| Compound | Symmetry | Case | Functional | Result |
|---|---|---|---|---|
| CaAuGe2 | Cmcm | 197Au Mössbauer effect | DFT-r2SCAN | electric quadrupole splitting at the gold nucleus -1.42 mm/s; principal EFG component Vzz at the Au site -13.3 ×10²¹ V/m²; Au quadrupolar asymmetry parameter ηQ 0.04 |
| Ca5CuAu2 | Pbam | 197Au Mössbauer effect | DFT-r2SCAN | electric quadrupole splitting at the gold nucleus 0.41 mm/s; principal EFG component Vzz at the Au site 3.60 ×10²¹ V/m²; Au quadrupolar asymmetry parameter ηQ 0.64 |
| SrIr2Al10 | Cmcm | 193Ir Mössbauer effect | DFT-r2SCAN | electric quadrupole splitting at the iridium nucleus 1.05 mm/s; principal EFG component Vzz at the Ir site 6.47 ×10²¹ V/m²; Ir quadrupolar asymmetry parameter ηQ 0.58 |
| MgCo2IrC | P4/mmm | 193Ir Mössbauer effect | DFT-r2SCAN | electric quadrupole splitting at the iridium nucleus -3.43 mm/s; principal EFG component Vzz at the Ir site -22.3 ×10²¹ V/m²; Ir quadrupolar asymmetry parameter ηQ 0.00 |
| LaAuOSe | Cmme | 197Au Mössbauer effect | DFT-r2SCAN | electric quadrupole splitting at the gold nucleus -3.38 mm/s; principal EFG component Vzz at the Au site -30.3 ×10²¹ V/m²; Au quadrupolar asymmetry parameter ηQ 0.56 |
| Ho2Au2In | P4/mbm | 197Au Mössbauer effect | DFT-r2SCAN | electric quadrupole splitting at the gold nucleus 2.19 mm/s; principal EFG component Vzz at the Au site 19.2 ×10²¹ V/m²; Au quadrupolar asymmetry parameter ηQ 0.70 |
| BaAuIn4 | Cmcm | 197Au Mössbauer effect | DFT-r2SCAN | electric quadrupole splitting at the gold nucleus -0.22 mm/s; principal EFG component Vzz at the Au site -1.86 ×10²¹ V/m²; Au quadrupolar asymmetry parameter ηQ 0.84 |
| AuSb4Te7 | P-3m1 | 197Au Mössbauer effect | r²SCAN+rVV10 | electric quadrupole splitting at the gold nucleus 0.25 mm/s; principal EFG component Vzz at the Au site 2.39 ×10²¹ V/m²; Au quadrupolar asymmetry parameter ηQ 0.00 |
| IrAg2Zn5 | I4/mmm | 193Ir Mössbauer effect | DFT-r2SCAN | electric quadrupole splitting at the iridium nucleus -0.79 mm/s; principal EFG component Vzz at the Ir site -5.13 ×10²¹ V/m²; Ir quadrupolar asymmetry parameter ηQ 0.00 |
| Ba4AuIn3 | P4/mmm | 197Au Mössbauer effect | DFT-r2SCAN | electric quadrupole splitting at the gold nucleus -0.89 mm/s; principal EFG component Vzz at the Au site -8.35 ×10²¹ V/m²; Au quadrupolar asymmetry parameter ηQ 0.00 |
| gold trichloride | P21/c | 197Au Mössbauer effect | r²SCAN+rVV10 | electric quadrupole splitting at the gold nucleus -0.77 mm/s; principal EFG component Vzz at the Au site -6.40 ×10²¹ V/m²; Au quadrupolar asymmetry parameter ηQ 0.90 |
| Ca8AuBi5 | I-4 | 197Au Mössbauer spectrum | r²SCAN+rVV10 | electric quadrupole splitting at the gold nucleus -0.49 mm/s; principal EFG component Vzz at the Au site -4.63 ×10²¹ V/m²; Au quadrupolar asymmetry parameter ηQ 0.00 |
| Y4IrTe | Pnma | 193Ir Mössbauer spectrum | DFT-r2SCAN | electric quadrupole splitting at the iridium nucleus 3.09 mm/s; principal EFG component Vzz at the Ir site 19.9 ×10²¹ V/m²; Ir quadrupolar asymmetry parameter ηQ 0.18 |
| Ti3NiIr2InAl2 | Amm2 | 193Ir Mössbauer effect | DFT-r2SCAN | electric quadrupole splitting at the iridium nucleus 4.18 mm/s; principal EFG component Vzz at the Ir site 25.8 ×10²¹ V/m²; Ir quadrupolar asymmetry parameter ηQ 0.56 |
| Ca3Au2Al3 | Pnma | 197Au Mössbauer effect | DFT-r2SCAN | electric quadrupole splitting at the gold nucleus 1.09 mm/s; principal EFG component Vzz at the Au site 10.1 ×10²¹ V/m²; Au quadrupolar asymmetry parameter ηQ 0.39 |
| Ti2NbAu | P4/mmm | 197Au Mössbauer spectrum | DFT-r2SCAN | electric quadrupole splitting at the gold nucleus 2.56 mm/s; principal EFG component Vzz at the Au site 24.2 ×10²¹ V/m²; Au quadrupolar asymmetry parameter ηQ 0.00 |